{"formula": "AgIn3Sn2S8", "sg": "R3m, No. 160", "case": "Br on the S site (Br_{S}) (next to 1 Ag, 2 In and 1 Sn), 1/16 substitution", "xc": "HSE06", "remark": "doubtful: the average over energy may be far from the value at the Fermi level itself, and can even change the other way", "density of electronic states g(E) within roughly 0.4 eV on either side of the Fermi level [states/eV per atom]": 0.052}
{"formula": "TiRhCoIn", "sg": "I-4m2, No. 119", "case": "neutral antisite Rh on the Ti sublattice (Rh_{Ti}), calculated in a cell of 32 atoms", "xc": "r2SCAN", "density of electronic states g(E) within roughly 0.4 eV on either side of the Fermi level [states/eV per atom]": 0.415, "net μ_spin per cell [μ_B]": 0.000, "highest spin moment of any atom [μ_B]": 1.656}
{"formula": "Zr2PtGa3", "sg": "P6_3/mmc, No. 194", "case": "neutral B interstitial defect (B_{i}), calculated in a cell of 36 atoms", "xc": "r2SCAN", "density of electronic states g(E) within roughly 0.4 eV on either side of the Fermi level [states/eV per atom]": 0.591}
{"formula": "AgGaSn2", "sg": "P4/mmm, No. 123", "case": "Ge on the Sn site (Ge_{Sn}), 5% Ge-doped", "xc": "PBEsol", "remark": "doubtful", "density of electronic states g(E) within roughly 0.4 eV on either side of the Fermi level [states/eV per atom]": 0.358}
{"formula": "Zr2VTe6", "sg": "C2/m, No. 12", "xc": "r2SCAN+D3(BJ)", "density of electronic states g(E) within roughly 0.4 eV on either side of the Fermi level [states/eV per atom]": 0.432, "spin polarization ratio near the Fermi energy [%]": 48.00, "highest spin moment of any atom [μ_B]": 1.850}
{"formula": "ordered Sr0.25Ca0.75Cu", "sg": "P3m1, No. 156", "case": "Sc on the Ca site (Sc_{Ca}) (site 3 of 3), 1/12 substitution", "xc": "r2SCAN", "density of electronic states g(E) within roughly 0.4 eV on either side of the Fermi level [states/eV per atom]": 0.611}
{"formula": "ordered SnS1.5Te0.5", "sg": "P3m1, No. 156", "xc": "mBEEF", "density of electronic states g(E) within roughly 0.4 eV on either side of the Fermi level [states/eV per atom]": 0.229}
{"formula": "YRh2NiB", "sg": "P2/m, No. 10", "case": "O on the B site (O_{B}), 1/6 substitution", "xc": "HSE12", "density of electronic states g(E) within roughly 0.4 eV on either side of the Fermi level [states/eV per atom]": 0.175}
{"formula": "LaRhP", "sg": "P6_3/mmc, No. 194", "xc": "r2SCAN-L", "density of electronic states g(E) within roughly 0.4 eV on either side of the Fermi level [states/eV per atom]": 0.796}
{"formula": "Rh3Ni2", "sg": "I4/mmm, No. 139", "case": "neutral antisite Ni on the Rh sublattice (Ni_{Rh}) (next to 8 Ni and 4 Rh), calculated in a cell of 25 atoms", "xc": "PBEsol", "remark": "doubtful: the cells may be in different spin or electronic states, so their differences needn't come from the stated change", "density of electronic states g(E) within roughly 0.4 eV on either side of the Fermi level [states/eV per atom]": 1.752}
{"formula": "ZrTi3Mo4Ge4", "sg": "Pm, No. 6", "xc": "LDA", "density of electronic states g(E) within roughly 0.4 eV on either side of the Fermi level [states/eV per atom]": 0.554}
{"formula": "Ca2PtNi3", "sg": "R-3m, No. 166", "case": "neutral C interstitial defect (C_{i}), calculated in a cell of 24 atoms", "xc": "r2SCAN", "density of electronic states g(E) within roughly 0.4 eV on either side of the Fermi level [states/eV per atom]": 0.649}